Calculated properties

an isolated pair of neutral Si and Sb atoms, lowest electronic state found, relative to the separate atoms by scalar-relativistic PBE0 (remark: not checked against measurements; the basis may hold a barely bound electron too tightly) → interaction energy at a separation of 0.4 Å 2493.1 eV
RP-structured Sr4Ti3O10, (001) film clamped to the lattice of SrVO3, space group Cmce, the ideal Ruddlesden-Popper cell's axes a ≤ b by LDA (remark: the same calculation in r2SCAN+rVV10 missed its lab check; r2SCAN+rVV10 missed a lab check of how strain shifts anatase's soft mode) → soft-mode wavenumber along a 156 cm-1, frequency of the soft mode polarized along b 156 cm-1, soft-mode frequency (E ∥ c) 205 cm-1, fractional soft-mode contribution to ε_ion along a 0.24, soft-mode dielectric strength normalised to the sum over all polar phonons (E ∥ b) 0.24, proportion of the ionic dielectric response along c arising from the soft phonon 0.30
bare Rh(111) surface, reaction F* + H* → HF (ligand's removal by adsorbed hydrogen; following HF → F* + H*), 0.99 nm² surface cell by RPBE//r2SCAN+rVV10 (remark: not checked against measurements; its electronic state is in doubt; r2SCAN+rVV10's magnetism here may be an artefact) → activation barrier 0.65 eV, energy barrier of the reverse surface reaction, from adsorbed products 0.70 eV
4H-carborundum [#186], Pt_i diffusion, path: the lowest for long-range travel within one plane, charge 0 by HSE06 (remark: not checked against measurements) → ΔP_min, lowest principal value of the transition-state elastic dipole tensor less the orientational average of the ground-state one (P > 0 for expansion) -10.2 eV, intermediate principal component of the activation elastic dipole, saddle point minus orientation-averaged ground state (positive if it expands the crystal) 3.1 eV, max. principal value of the migration dipole tensor, transition state minus orientational average of the ground state (> 0 for expansion) 13.0 eV
Au1 I1 Te2 [#51], crystal structure from r²SCAN, cell edges b, c, a in order of increasing length by PBEsol (remark: without dispersion, so weakly bound layers or chains may lie too far apart; its Fermi surface is small, so slight doping could change this greatly) → Fermi velocity averaged over the Fermi surface 4.23 ×10⁵ m/s
a single Mo adatom on Cu(100) with Ni in a quarter of its top layer by transition-state theory on PBEsol with r2SCAN+rVV10's prefactor (remark: not checked against measurements; functionals disagree on its spin; the added element's arrangement is assumed) → k_hop per path along the easiest direction (T = 25 °C) 9.2e-06 s⁻¹, k_hop per path along the easiest direction (T = 100 °C) 0.031 s⁻¹, k_hop per path along the easiest direction (T = 250 °C) 320 s⁻¹, k_hop per path along the easiest direction (T = 400 °C) 53000 s⁻¹
amorphous mixed oxide of indium, gallium and zinc in the atomic proportions 5:1:6, Zn atom (bonded to 4 O; 3.56 Å from the defect) at an O vacancy holding two H (charge 0; as two H on metals; the missing O was bonded to 2 In and 1 Ga; nearest metals Ga at 1.8 Å, In at 2.1 Å, Zn at 3.0 Å, In at 3.2 Å and Zn at 3.4 Å) by r2SCAN (remark: not checked against measurements; a learned potential made the glass; includes a lasting rearrangement of the glass; with the core hole its sign may differ) → Zn 1s binding energy shift in the initial-state approximation, relative to the Zn mean in the pristine film 0.24 eV, initial-state Zn 1s core-level binding energy shift relative to the same atom in the defect-free structure 0.03 eV
an isolated pair of neutral Ge and Pb atoms, lowest electronic state found, the interaction energy over the bare nuclei's repulsion by scalar-relativistic r2SCAN (remark: not checked against measurements) → Coulomb screening function at an internuclear distance of 0.35 Å 0.0839, Coulomb screening function at an internuclear distance of 0.4 Å 0.0662, Coulomb screening function at an internuclear distance of 0.45 Å 0.0527, Coulomb screening function at an internuclear distance of 0.5 Å 0.0418, Coulomb screening function at an internuclear distance of 0.6 Å 0.0266, Coulomb screening function at an internuclear distance of 0.7 Å 0.0178
gas-phase reaction Ti(MeCp)(OtBu)3 → Ti(MeCp)(OtBu)2 + OtBu by r2SCAN-D4//PBE0-D3(BJ) (remark: not checked against measurements) → BDE_298 364.4 kJ/mol
gas-phase dissociative ionization e⁻ + α-terpinene → C7H9⁺ (SMILES CC1=CC=[C]CC1) + iPr + 2 e⁻, parent molecule: 1-isopropyl-4-methyl-1,3-cyclohexadiene by PBE0-D3(BJ)//ωB97X-D3(BJ) (remark: a ground state's spin is unsure) → thermodynamic threshold (T = 0 K) 11.55 eV
reaction of adsorbed RuCl2(CO)3 with adsorbed Al to form adsorbed RuCl(CO)3 and adsorbed AlCl on the Al-terminated (100) facet of RuAl by harmonic transition-state theory on optB88-vdW//rev-vdW-DF2 (remark: the same calculation in rev-vdW-DF2 missed its lab check on barriers; a lower minimum lies just before the saddle) → log10 of the forward rate constant in s⁻¹ at 200 °C, per site at unit coverages 13.0, log10 of the forward rate constant in s⁻¹ at 300 °C, per site at unit coverages 13.1, log10 of the forward rate constant in s⁻¹ at 400 °C, per site at unit coverages 13.1
GaAs (gallium monoarsenide) [#216], [100] compression with full transverse and shear relaxation by r2SCAN → lowest vibrational frequency of a small supercell strained 18% in compression (rigid translations removed, imaginary shown as negative) 1.83 THz